KTiSn2Cl8 (space group P2/m) | r2SCAN+U+rVV10 | average Bader volume per K atom 20.2 Å^3 | average Bader volume per Ti atom 9.7 Å^3 | average Bader volume per Sn atom 23.0 Å^3 | average Bader volume per Cl atom 32.5 Å^3
monoclinic Fe₂O₅Te (space group #14) | r2SCAN+U | magnetic moment 0.00 μB per atom
cubic Pa₃MnBa₄O₁₂ (space group #229) | r2SCAN | computed Eg (insulating spin channel) 4.40 eV
orthorhombic ordered Hf₀.₇₅Zr₀.₂₅ (space group #44) | r2SCAN | color coordinate L* 82 | colour parameter a* -4 | CIELAB b* 2 | CIELAB chroma 4
monoclinic Cu₂KP₂S₆ (space group #12) | r2SCAN+rVV10 | ΔHf -0.49 eV per atom
tetragonal SnHgNa₂Se₄ (space group #82) | r2SCAN+rVV10 | computed direct band gap with SOC 1.40 eV
trigonal ScCaKCl₆ (space group #163) | HSE06 | computed Eg (direct) 5.85 eV | computed SOC-corrected band gap 5.81 eV
monoclinic PdMg₃La (space group #11) | r2SCAN | occupation n_5d per La atom 2.7 | centroid of the occupied La 5d PDOS (EF = 0) -1.89 eV | occupation n_4f per La atom 0.2 | centroid of the occupied La 4f PDOS (EF = 0) -1.67 eV | occupation n_4d per Pd atom 9.4 | centroid of the occupied Pd 4d PDOS (EF = 0) -3.39 eV
tetragonal Ir₆FeCr (space group #123) | r2SCAN | R at λ = 450 nm 70 % | R at λ = 550 nm 68 % | R at λ = 633 nm 68 % | R at λ = 650 nm 68 %
monoclinic Ga₅Cu₂La₅ (space group #12) | r2SCAN | average volume per atom 25.1 Å3/atom
monoclinic IrBiTe (space group #14) | r2SCAN+rVV10 | average interband ε₂ between 800 and 2500 nm 7.0
CaSbO2I (space group P21/m) | r2SCAN | E_hull 14 meV/atom | cohesive energy Ec 4.32 eV per atom | crystallographic density Dx 4.79 g/cc | E_form (SOC) -1.995 eV per atom
V6Ni16Si7 (space group Fm-3m) | r2SCAN | average Bader volume per V atom 11.3 Å^3 | average Bader volume per Ni atom 11.9 Å^3 | average Bader volume per Si atom 10.6 Å^3
orthorhombic SnAgYSe₃ (space group #63) | r2SCAN with spin–orbit coupling | bandgap (r2SCAN, SOC included) 1.09 eV
rhombohedral Au₄MgY₂La (space group #166) | r2SCAN | unscreened intraband plasma energy 3.44 eV | lowest bare plasma energy over all polarisations 3.31 eV | lowest bulk plasmon energy 11.90 eV | LSPR quality factor −ε′/ε″ (λ = 633 nm) 0.94 | solar absorptance of an opaque sample 36 % | daylight transmittance of a 10 nm film 39 %
orthorhombic ordered NiSb₀.₅As₀.₅ (space group #57) | r2SCAN | unscreened intraband plasma energy 5.85 eV | lowest bare plasma energy over all polarisations 5.76 eV | lowest bulk plasmon energy 18.65 eV | LSPR quality factor −ε′/ε″ (λ = 633 nm) 0.70 | solar absorptance of an opaque sample 34 % | daylight transmittance of a 10 nm film 35 %
monoclinic Rh₃Ni₂ (space group #12) | r2SCAN | occupation n_3d per Ni atom 8.7 | centroid of the occupied Ni 3d PDOS (EF = 0) -2.19 eV | occupation n_4d per Rh atom 8.2 | centroid of the occupied Rh 4d PDOS (EF = 0) -3.08 eV
rhombohedral Co₂CsAsBr₈ (space group #148) | r2SCAN+U+rVV10 | DOS effective mass md* of the conduction band 14 m_e | NC (300 K) 1.3e+21 cm^-3 | energy distance to the next-lowest conduction band with the same spin orientation 0.13 eV | hole mass 8.5 m_e | DOS effective mass m*_DOS (holes) 12 m_e | effective density of states for holes at T = 300 K 1e+21 cm^-3
tetragonal CrSiPO (space group #129) | r2SCAN | PDOS(EF) of chromium 3d orbitals per eV per atom of Cr 0.16 | PDOS(EF) of silicon 3p orbitals per eV per atom of Si 0.24 | PDOS(EF) of phosphorus 3p orbitals per eV per atom of P 0.076 | PDOS(EF) of oxygen 2p orbitals per eV per atom of O 0.021
orthorhombic NiSc₃Si₂ (space group #62) | r2SCAN (remark: metallic, and in good metals electrons carry most of the heat) | B/G ratio 1.71 | vl 6.74 km/s | speed of sound (transverse waves) 3.86 km/s | mean sound velocity vm 4.29 km/s | Debye temperature (ΘD) 487 K | lower limit of lattice thermal conductivity 1.2 W/(m·K)
Ca2Bi3 (space group Immm) | r2SCAN+rVV10 | elastic constant C11 62.8 GPa | elastic constant C12 47.5 GPa | elastic constant C13 26.3 GPa | elastic constant C22 95.9 GPa | elastic constant C23 5.4 GPa | elastic constant C33 75.1 GPa
Ag7SnSe6 (space group R3) | r2SCAN | occupation n_4d per Ag atom 9.8 | centroid of the occupied Ag 4d PDOS (EF = 0) -3.78 eV | occupation n_5s per Sn atom 1.4 | centroid of the occupied Sn 5s PDOS (EF = 0) -7.42 eV | occupation n_5p per Sn atom 2.0 | occupation n_4p per Se atom 4.7
monoclinic Rh₄SiB (space group #15) | r2SCAN | imaginary dielectric function ε2 (interband only) at 0.5 eV 97 | imaginary dielectric function ε2 (interband only) at 0.75 eV 68 | imaginary dielectric function ε2 (interband only) at 1 eV 46 | imaginary dielectric function ε2 (interband only) at 1.25 eV 36 | imaginary dielectric function ε2 (interband only) at 1.5 eV 28 | imaginary dielectric function ε2 (interband only) at 2 eV 18
tetragonal Zn₂RhMn (space group #139) | r2SCAN | plasma frequency 6.25 eV | rms electron group velocity at EF 8.23 ×10⁵ m/s | ρ0λ product 10.7 ×10⁻¹⁶ Ω m² | lowest Drude plasma frequency 5.80 eV | ωp,max 7.07 eV | product of bulk resistivity and mean free path (ρ0λ) along the optimal axis 9.13 ×10⁻¹⁶ Ω m²